First-principles data

Calculations on Pb2BiTaO6 [R-3] with DFT (LDA) yield a calculated smallest direct gap of 1.923 eV. Calculations on trigonal Mo2S3Se [No. 156] with PBE+D3(BJ) yield a calculated smallest direct gap of 1.006 eV. In the lab, Sn3N4 (γ, spinel, Fd-3m) shows a band gap of 1.6 eV (direct, approximate). With HSE06@PBE, we obtain for cubic tin nitride (Sn3N4) [No. 220] a calculated smallest direct gap of 1.042 eV. With DFT-PBEsol, we obtain for rutile FeF2 a calculated smallest direct gap of 0.192 eV. Calculations on orthorhombic barium titanium oxide (Ba3Ti2O7) [No. 42] with DFT (LDA) yield a calculated smallest direct gap of 2.211 eV. With HSE03, we obtain for a free-standing 2D crystal of LaYGeI2 a calculated smallest direct gap of 0.737 eV. Calculations on KNa2Cl3 [Immm] with DFT (LDA) yield a calculated smallest direct gap of 4.972 eV. With DFT-PBE, we obtain for AlNbO4 [P-4m2] a calculated smallest direct gap of 2.206 eV. Calculations on tetragonal strontium calcium fluoride (SrCa2F6) [No. 139] ([100] axis strained uniaxially by +1.5%) with DFT-PBEsol yield a calculated smallest direct gap of 7.100 eV. Calculations on monoclinic Sn3GeO4 [No. 12] with HSE06@PBE yield a calculated smallest direct gap of 1.084 eV. Calculations on a sheet of ZrS2 with hybrid DFT (HSE06) yield a calculated smallest direct gap of 2.622 eV. With hybrid DFT (HSE06), we obtain for trigonal InGaSeS [No. 156] (under 2 GPa pressure) a calculated smallest direct gap of 1.537 eV.